Calculated properties

Within transition-state theory on rev-vdW-DF2//r2SCAN+rVV10, MoO2Cl2 adsorbed on a full inhibitor layer of pinacolborane (bound by HBpin + H* → BC6H12O2* + H2; 1.7 per nm²), less one molecule per cell, on amorphous Si3N4 with surface densities of 4.3 NH2 and 4.3 NH per nm² (1.16 nm² periodic slab model) (remark: not checked against measurements; one patch of a glass that a learned potential made; the slab has a lower form; with estimated vibrations) is found to have a Arrhenius activation energy of molecular desorption (400 °C) of 1.32 eV, a log10 of the rate constant of molecular desorption in s⁻¹ (250 °C) of 4.8, a log10 of the rate constant of molecular desorption in s⁻¹ (400 °C) of 7.7 and a log10 of the rate constant of molecular desorption in s⁻¹ (550 °C) of 9.5.